r2SCAN + transition-state theory with r2SCAN vibrations gives Rh on Si's site paired with one Si vacancy in Rh2Si in Pnma (remark: this method missed its lab check on diffusion in compounds; a lower path may exist) a log10 of the defect diffusion coefficient along the a axis in cm²/s at 300 °C of -23.9.